DFT results

| Crystal | Space group | Case | Theory | Remark | Result |
|---|---|---|---|---|---|
| defect chalcopyrite zinc gallium selenide | - | conduction electrons | r2SCAN + SOC | - | (S²σ/τ)_max at T = 300 K 2.8 ×10¹⁰ W/(m K² s); (S²σ/τ)_max at T = 600 K 10 ×10¹⁰ W/(m K² s); (S²σ/τ)_max at T = 900 K 23 ×10¹⁰ W/(m K² s) |
| hexagonal sodium phosphide | P6₃/mmc | valence-band holes | r2SCAN + SOC | The undoped crystal's own electrons and holes change the coefficient by 10 μV/K or more up to 10¹⁸ per cm³ at 900 K, and the second set's often at heavier doping and lower temperature too. Those values hang on the gap, and on giving electrons and holes the same relaxation time. r2SCAN usually makes a gap too narrow. HSE06 gives these bands a gap of 1.08 eV | (S²σ/τ)_max at T = 300 K 19 ×10¹⁰ W/(m K² s); (S²σ/τ)_max at T = 600 K 47 ×10¹⁰ W/(m K² s); (S²σ/τ)_max at T = 900 K 65 ×10¹⁰ W/(m K² s) |
| 33R-silicon carbide | - | temperature: 600 K | r2SCAN | - | cubic anharmonic force as a percentage of the harmonic force at classical thermal displacements 14; percentage share of four-phonon interactions in the scattering of heat-conducting phonons 3; percentage contribution of tunneling to thermal conductivity 2 |
| Ag₂SSnTe₂ | Cmc2₁ | conduction electrons | r2SCAN + SOC | The undoped crystal's own electrons and holes change the coefficient by 10 μV/K or more up to 10¹⁸ per cm³ at 300 K, up to 10¹⁹ at 600 K and up to 10¹⁹ at 900 K, and the second set's often at heavier doping and lower temperature too. Those values hang on the gap, and on giving electrons and holes the same relaxation time. r2SCAN usually makes a gap too narrow. HSE06 gives these bands a gap of 0.52 eV | Seebeck coefficient (1e+18 cm⁻³ doping, 900 K) -90 μV/K; Seebeck coefficient (1e+19 cm⁻³ doping, 900 K) -114 μV/K; Seebeck coefficient (1e+20 cm⁻³ doping, 900 K) -145 μV/K; Seebeck coefficient (1e+21 cm⁻³ doping, 900 K) -78 μV/K |